First-principles data

cubic KNaSbNbO₆ [F-43m, No. 216]; SevenNet-0 (machine-learned potential) (remark: doubtful: the cell and its end members may not have kept one structure); energy of mixing from K2SbNbO6 and Na2SbNbO6 in the Fm-3m structure 3.202 meV/atom